Computed values

According to r2SCAN+rVV10, the potassium yttrium titanium oxide KYTiO$_4$ (space group P$\bar{4}$2$_1$m) has an energy of formation of -3.34 eV/atom.
At the BEEF-vdW level, Gd$_3$O$_4$I (space group I$\bar{4}$m2) shows an energy of formation of -3.13 eV/atom.